We ran B3LYP-D4/C-PCM on the fifth transition state in the aqueous oxidation of the Ge-Te bond of GeH2(OH)-TeGeH3 (a cluster model of GeTe) by H2O2 (3 further explicit waters, etchant at 1 mol/L, multistep oxidation; at this point: Ge-O forms, Ge-Te breaks and Te-O breaks) and found that its length of the Ge–Te bond to the leaving group is 2.646 Å, its imaginary frequency magnitude is 55 cm-1, its length of the partially formed Ge-O bond is 2.153 Å and its ∠(incoming group···central atom–leaving group) is 61 degrees.